Simulation summary

r2SCAN+rVV10 predicts that PtB [P6_3/mmc] has a calculated VBM–CBM gap of 0.0 eV.